LDA run on orthorhombic Al4TeSeP2 (space group Fmm2), under 6 GPa finished: electronic density of states near the Fermi level (within about 0.2 eV) = 0.322 states/eV per atom